ZrPd (space group P4/nmm), on the lattice of TaPd by PET-OMat-S (machine-learned potential) (remark: without LO-TO splitting) => highest phonon wavenumber at q = 0 (without LO–TO splitting) 218 cm-1